compound	symmetry	theory	formation energy [eV/atom]
β-CuCNS	R3m	r²SCAN	0.1